Crystal	Space group	Functional	ΔEf [eV atom⁻¹]
Tl2NiSnO6	C2	r2SCAN+U	-1.2